| Formula | Symmetry | Method | Energy of formation [eV per atom] |
|---|---|---|---|
| rhombohedral Ta₅Mo₂ | R-3m | PET-OMAD-S (machine-learned potential) | -0.12 |